Simulation summary

Q: What does hybrid DFT (HSE06) give for chlorine incorporated in place of oxygen in an amorphous In-Ga-O network (In-to-Ga ratio of 1 to 2) (remark: a learned potential made the glass; not checked against measurements)?
A: The standard deviation over sites of the Fermi level, counted upwards from the conduction band minimum, at which the ion takes two electrons and parts into a neutral O vacancy and a distant ion (charge +1) is 0.38 eV.